DFT results

## Al5Si (Cmmm, no. 65)
r²SCAN results
volume: 15.4 Å³ per atom

## Co2Si2TaTi (Amm2, no. 38), -3.6% biaxial strain parallel to (010)
GGA-PBEsol results
remark: without LO-TO splitting
top optical phonon: 422 cm⁻¹

## Mg8SnGe3 (Pm-3m)
GGA-PBEsol results
bulk modulus: 51 GPa

## half-Heusler AsCoTi
TASK results
computed smallest direct gap: 2.375 eV